When the reaction H(surface) + HCl(g) → Cl(surface) + H2(g) on 4H-SiC(0001) surface with every top-layer Si capped by one H, after 1.0 H per nm² are exchanged for Cl (0.98 nm² surface cell) is calculated with rev-vdW-DF2//r2SCAN+rVV10 (remark: r2SCAN+rVV10 missed its lab check on metals; on the hexagonally stacked one of this polytype's two terraces), the mean reaction energy between zero coverage and this coverage is -0.95 eV.
When the band of the in-plane vibration of H bonded to three Ru (2 modes per cell) at the reacting site after the step Et* → CH2=CH2* + H* (earlier: Et is adsorbed alone) on uncovered (0001) face of ruthenium (cell area 1.0 nm²) is calculated with rev-vdW-DF2 (remark: not checked against measurements; the product may have lower forms), the I<sub>IR</sub> per cell (E ⊥ surface) is 0.4 km/mol.
We ran collision-limit rate theory on r2SCAN-D4//ωB97X-D3(BJ) on the bimolecular gas-phase exchange ScBr<sub>3</sub> + SiH(CH<sub>3</sub>)<sub>3</sub> → ScHBr<sub>2</sub> + SiBr(CH<sub>3</sub>)<sub>3</sub> (remark: not checked against measurements; no saddle was found, and the real rate may be far lower) and found that its log10 rate constant (upper bound, cm3 molecule-1 s-1, 100 °C, high-P limit) is -25.4, its log10 rate constant (upper bound, cm3 molecule-1 s-1, 200 °C, high-P limit) is -21.8, its log10 rate constant (upper bound, cm3 molecule-1 s-1, 300 °C, high-P limit) is -19.4 and its log10 rate constant (upper bound, cm3 molecule-1 s-1, 400 °C, high-P limit) is -17.7.
We ran r²SCAN on an O atom (neighbours Ga at 1.87 Å (which has 4 O), Ga at 1.88 Å (4 O), Ga at 1.92 Å (4 O); 2.56 Å from the defect) at an O vacancy holding one H (charge +1; as H on metal; the missing O was bonded to 3 Ga; nearest metals Ga at 1.9 Å, Ga at 2.2 Å, Ga at 2.6 Å, Ga at 2.7 Å and Ga at 2.9 Å) in am-Ga<sub>2</sub>O<sub>3</sub> (remark: not checked against measurements; a learned potential made the glass; without the cell's charged background, about 0.2 eV higher per unit of positive charge; with the core hole its sign may differ) and found that its initial-state oxygen 1s core-electron binding energy minus its mean value in the film without defects is 0.91 eV and its initial-state O 1s core-level binding energy shift relative to the same atom in the defect-free structure is 0.61 eV.
When an O atom (bonded to 2 In and 1 Ga at 1.91 to 2.12 Å) in amorphous In-Ga oxide (In:Ga = 3:1) (defect-free, quenched sample 6) is calculated with r²SCAN (remark: such values missed their lab check; a learned potential made the glass), the ¹⁷O quadrupolar coupling constant C_Q is 4.81 MHz and the asymmetry parameter of the nuclear quadrupole interaction is 0.20.
We ran ωB97X-D3(BJ) on the encounter complex for gas-phase conversion of GaH<sub>2</sub>(C<sub>2</sub>H<sub>5</sub>) and AlH<sub>3</sub> into GaH<sub>3</sub> and AlH<sub>2</sub>(C<sub>2</sub>H<sub>5</sub>) by ligand exchange (singlet spin state) and found that its Al–C distance (bond formed in the reaction) is 3.87 Å and its aluminum-carbon bond order from Mayer analysis for the bond that the reaction forms is 0.00.
We ran r2SCAN with a full core hole on an O atom (neighbours Zn at 2.01 Å (which has 4 O), Zn at 2.01 Å (5 O), In at 2.09 Å (5 O), Zn at 2.10 Å (4 O)) in non-crystalline In-Zn oxide of metal composition In:Zn = 1:3 (sample 6, generated by quenching, no defect introduced, smeared by 1 eV, energy axis anchored to the peak position measured for ZnO) (remark: such values missed their lab check; a learned potential made the glass) and found that its E<sub>onset</sub> (O K-edge, σ = 0.25 Mb) is 531.60 eV, its absorption-weighted mean photon energy ⟨E⟩ at the O K edge from 528 to 548 eV is 538.64 eV, its position of the 1st of 4 absorption peaks at the O K edge is 534.9 eV, its E<sub>peak</sub> (O K-edge XAS, 2nd of 4 peaks) is 537.0 eV, its energy position of peak 3 of 4 in the O K-edge absorption spectrum is 542.4 eV and its O K-edge XAS peak position (4th of 4 peaks) is 547.1 eV.
When an O atom (in C6O5W; bonded to C, and to Al of the surface; O-C 1.28 Å, O-surface Al 1.90 Å) of reacted W(CO)6 (split into C6O5W (on Al and N) and O (on Al)) on pristine AlN (10-10) facet (adsorbate coverage of 1.08 per nm²) is calculated with PBEsol ΔSCF on r2SCAN+rVV10 geometries (remark: its lab check passed, but had no case like this; other products may be lower), the O 1s binding energy (referenced to the vacuum level of the adsorbate-free surface, calibrated to one measured line) is 536.97 eV.
We ran a mean-field microkinetic model on r2SCAN+rVV10//rev-vdW-DF2 (worse than guessing on published processes) on thermal ALD of MoSi<sub>2</sub> on Mo/Si-terminated tetragonal MoSi<sub>2</sub>(110) from MoI<sub>4</sub>, then Si<sub>3</sub>H<sub>8</sub> (doses: 10 Pa for 2 s then 100 Pa for 10 s, with 5 s purges) (remark: this model missed its lab check; growth from the precursor alone may be false; some by-products' volatility is assumed; self-limited growth) and found that its net areal density of Mo atoms added per cycle at 400 °C is 0.20 atoms/nm² and its net areal density of Si atoms added per cycle at 400 °C is 0.39 atoms/nm².
When the band of the antisymmetric Mo-N stretch of NH bonded to two Mo and N (mixed with the skeletal bend at NH bonded to two Mo and N; one mode per cell) at the reacting site after the step N2H4 → NHNH2* + H* (N2H4 dissociates at a bond to H) on Mo(110) covered by half a monolayer of O in 3-fold hollow sites with (2×1) periodicity (cell area 1.1 nm²) is calculated with rev-vdW-DF2 (remark: such values missed their lab check in r2SCAN+rVV10; the product may have lower forms), the ω<sub>harm</sub> is 430 cm^-1.
We ran PBEsol on Cl diffusion along the coincidence interface between Mo (110) and Ru (0001) (15:16 surface cells in registry, relative rotation 24.7°, ruthenium strained by 3% and 0.9%) (remark: the same calculation in r2SCAN missed its lab check; an idealized interface) and found that its solute segregation energy from the preferred site in bulk molybdenum (negative for binding) is -1.18 eV.
When the niobium-magnesium pair (Nb<sub>Zr</sub>–Mg<sub>Zr</sub>) in monoclinic O<sub>2</sub>Zr in P2<sub>1</sub>/c, no. 14 (charge -2, spin 1/2, about C1 symmetry, nucleus: O with 3 Zr at 2.13 to 2.27 Å and 1 Nb at 2.19 Å, 2.19 Å from the atom with the most spin) is calculated with HSE06, the ¹⁷O A-tensor eigenvalue of smallest magnitude is 3.21 MHz, the ¹⁷O A-tensor eigenvalue of intermediate magnitude is 4.56 MHz, the largest-magnitude principal value of the ¹⁷O hyperfine tensor is -5.31 MHz and the core-polarisation term of the isotropic ¹⁷O HFCC is 1.09 MHz.
When the reaction SiH4* → SiH3* + H* on Rh(111) precovered with 11.9 F per nm² (1.01 nm² cell) is calculated with RPBE//rev-vdW-DF2 (remark: not checked against measurements; it may split as it lands; an adsorbed state may be short-lived), the reaction energy relative to isolated adsorbed species, without coadsorbate interactions is 0.95 eV.
We ran B3LYP-D4/C-PCM on the second intermediate in the aqueous cleavage of the Si-Si bond of SiF2-Si on an edge of a ten-atom cage cut from silicon and capped with H, as on a (100) face (a cluster model of silicon) by HF with H3O⁺ (3 further explicit waters, etchant at 1 mol/L, its parts already together, associative path; at this point: with the bond broken and a new group on the center) and found that its internuclear distance of the scissile Si–Si bond to the leaving group is 3.722 Å.
We ran transition-state theory on r2SCAN+rVV10 on the reaction Si-O + CH3OH → Si-OCH3 + H-O of one molecule with one Si-O bond in phosphosilicate glass (P/Si molar ratio 0.125, simulated as Si<sub>32</sub>P<sub>4</sub>O<sub>74</sub>) (cleavage of one 1.63 Å bond chosen for a low-lying transition state, between an attacked Si bonded to 4 O and a leaving O bonded to 1 P and 1 Si with a bond angle of 155°) (remark: not checked against measurements; the glass is a bond-switching model; may be several orders of magnitude too high; rough, as the saddle's unstable mode wasn't resolved; no tunnelling or back reaction) and found that its log10 of the first-order rate constant in s⁻¹ at 25 °C for a molecule adjacent to the bond is 1.1 and its reaction rate per bond at 25 °C in equilibrium with a gas reservoir at 1 bar (log10 of the value in s⁻¹) is -1.1.
When an O atom (bonded to 3 In and 1 Ga; 2.95 Å from the defect) at an O vacancy holding two H (charge 0; as two H on metals; the missing O was bonded to 3 In and 1 Ga; nearest metals In at 2.1 Å, Ga at 2.2 Å, In at 2.4 Å, In at 2.4 Å and Ga at 3.7 Å) in amorphous In-Ga-Zn oxide (In:Ga:Zn = 3:2:1) is calculated with r²SCAN (remark: such values missed their lab check; a learned potential made the glass), the ¹⁷O quadrupolar coupling constant C_Q is 4.81 MHz and the asymmetry parameter of the nuclear quadrupole interaction is 0.43.